tetragonal BaSrMn<sub>4</sub>As<sub>4</sub> (P4/mmm, tetragonal) by DFT (r2SCAN) => crystal density 5.47 g/cm³, energy relative to competing phases 4 meV atom⁻¹, cohesive energy (E<sub>coh</sub>) 3.78 eV/atom
L21 Fe<sub>2</sub>TiAl by DFT (PBE) => crystal density 6.26 g/cm³, energy relative to competing phases -80 meV atom⁻¹, cohesive energy (E<sub>coh</sub>) 5.09 eV/atom, D(E<sub>F</sub>) 0.89 per eV per atom
FeThBr6 (C2/c) by r²SCAN+U => crystal density 4.58 g/cm³, energy relative to competing phases 29 meV atom⁻¹
CdPdF6 (R-3) by DFT (r2SCAN) => crystal density 5.11 g/cm³, energy relative to competing phases -79 meV atom⁻¹, cohesive energy (E<sub>coh</sub>) 3.17 eV/atom; vs experimental value: density 5.16 g/cm³ (LiSbF6 type, X-ray)
tetragonal Li<sub>4</sub>AgI<sub>5</sub> (I-4, tetragonal) by r²SCAN+rVV10 => crystal density 3.94 g/cm³, energy relative to competing phases 7 meV atom⁻¹, cohesive energy (E<sub>coh</sub>) 2.83 eV/atom
tetragonal NbMnPt<sub>2</sub>Sn<sub>2</sub> (I-42d, tetragonal) by DFT (PBE) => crystal density 10.44 g/cm³, energy relative to competing phases 33 meV atom⁻¹, cohesive energy (E<sub>coh</sub>) 5.13 eV/atom, D(E<sub>F</sub>) 0.32 per eV per atom
rhombohedral Li<sub>3</sub>GdH<sub>6</sub> (R-3, rhombohedral) by r²SCAN+rVV10 => crystal density 2.83 g/cm³, energy relative to competing phases 260 meV atom⁻¹, cohesive energy (E<sub>coh</sub>) 2.62 eV/atom
trigonal Mg<sub>2</sub>Al<sub>2</sub>S<sub>5</sub> (P-3m1, trigonal) by r²SCAN+rVV10 => crystal density 2.45 g/cm³, energy relative to competing phases 29 meV atom⁻¹, cohesive energy (E<sub>coh</sub>) 4.39 eV/atom